DFT results

With PBE, we obtain for In4SnGeSi2O14 in Cm (remark: doubtful: it includes the strain energy of another functional's geometry) an excess enthalpy over a mechanical mixture of Cm In2GeSiO7 and Cm In2SnSiO7 of 8.760 meV/atom.